hexagonal Rb$_{2}$Mo$_{3}$O$_{9}$(SeO$_{3}$) (space group No. 173) / DFT-HSE06 / calculated least direct gap: 3.81 eV / calculated band gap with spin-orbit coupling: 3.77 eV